Task: estimate the B3LYP-D4/C-PCM with no outer waters result for aqueous [TiO(C2H4NO2)2(OH)]⁻ (distorted octahedral, singlet, ligand bound by 2 amine N and 2 carboxyl O; ligand, in any protonation state: glycinate).
Answer: shortest Ti–O(carboxyl) bond length 2.031 Å, longest bonded Ti–O(carboxy) distance 2.106 Å, shortest bond length from Ti to the ligand's amine N 2.218 Å, longest Ti–N_am bond length 2.431 Å, Ti–oxo bond length 1.672 Å and Ti–O$_{OH}$ distance 1.899 Å

Q: What does B3LYP-D4/C-PCM with no outer waters give for the aqueous [Ti(C$_{6}$H$_{6}$O$_{7}$)(OH)(H$_{2}$O)$_{2}$] complex (distorted octahedral, doublet, ligand bound by 1 alcohol OH and 2 carboxyl O, protonated at carboxyl O and coordinated alcohol O; ligand, in any protonation state: citrate)?
A: The shortest Ti–O(carboxyl) bond length is 2.021 Å, the longest bonded Ti–O(carboxy) distance is 2.075 Å, the d(Ti–OH, ligand alcohol) is 2.225 Å, the Ti–O$_{OH}$ distance is 1.844 Å, the shortest Ti–O(aqua) bond length is 2.125 Å and the largest Ti–O$_{w}$ bond distance is 2.146 Å.